{"formula": "InGaN2", "sg": "P-4m2", "case": "-1% uniaxial strain along [100]", "xc": "GGA-PBEsol", "total energy per atom referenced to zero strain [meV/atom]": 0.905, "tension-positive uniaxial stress [GPa]": -2.071}
{"formula": "Ag3Cu3Sn2", "sg": "Pmm2", "case": "-2% biaxial strain in the (001) plane", "xc": "DFT-LDA", "remark": "doubtful", "total energy per atom referenced to zero strain [meV/atom]": 6.154}
{"formula": "Mn6Hg2CN", "sg": "P4/mmm", "xc": "GGA-PBE", "cell volume per atom [A^3/atom]": 13.1}
{"formula": "RhCu2Al6", "sg": "P2/m", "xc": "r2SCAN meta-GGA", "theoretical electronic band gap [eV]": 0.00}
{"formula": "Yb2SO", "sg": "P4/mmm", "xc": "GGA-PBEsol", "cell volume per atom [A^3/atom]": 17.5}
{"formula": "ThPb", "sg": "R-3m", "xc": "PET-MAD-S 1.6 (machine-learned potential)", "total energy with respect to the I41/amd structure [meV/atom]": 158.1}
{"formula": "SnZnS2", "case": "two-dimensional structure, on the lattice of SnZnSe2", "xc": "GLLB-SC", "theoretical smallest direct gap [eV]": 2.492}
{"formula": "VCrF6", "case": "two-dimensional structure", "xc": "HSE06 hybrid DFT", "largest local spin magnetic moment μ_spin [Bohr magnetons]": 2.894}
{"formula": "SrBiFeMnO6", "sg": "R3", "case": "-4.5% uniaxial strain along [0001], other dimensions held", "xc": "DFT-LDA", "net spin moment [μB/atom]": 0.78}
{"formula": "La4MnFe3Si4", "sg": "P-4m2", "case": "+4.5% biaxial strain in the (110) plane", "xc": "GGA-PBEsol", "cell length a [Å]": 4.124, "c [Å]": 14.66, "theoretical density [g cm⁻³]": 5.941, "mean NN distance [Å]": 2.567, "shortest Fe–X distance (X in the first shell) [Å]": 2.332, "longest Fe–X distance (X = first-shell neighbor) [Å]": 2.348}
{"formula": "ZnGeN2", "sg": "R-3m", "xc": "GGA-PBEsol", "bulk elastic modulus [GPa]": 215}
{"formula": "MgZnO2", "sg": "Cm", "case": "-2% uniaxial strain along [100]", "xc": "rigid-ion Morse (force field)", "total energy per atom referenced to zero strain [meV/atom]": 1.153, "tension-positive uniaxial stress [GPa]": -1.504}
{"formula": "HfZrTi2Nb2N6", "sg": "P3m1", "case": "-2.4% biaxial strain in the (0001) plane", "xc": "MACE-MPA-0 (machine-learned potential)", "total energy per atom referenced to zero strain [meV/atom]": 14.93, "average in-plane stress (σxx + σyy)/2 (tensile > 0) [GPa]": -9.457}
{"formula": "tetragonal lead titanate", "case": "at 16 GPa", "xc": "GGA-PBEsol", "remark": "doubtful", "hole effective mass mh* harmonically averaged over directions [m0]": 0.387}
{"formula": "ScSbSTe2", "sg": "R3m", "xc": "PBE+D3(BJ)", "formation energy from the elements [eV atom⁻¹]": -0.71}
{"formula": "Mo2Se3Te", "sg": "Imm2", "xc": "PET-MAD-S 1.6+D3(BJ) (machine-learned potential)", "cell volume per atom [A^3/atom]": 21.9}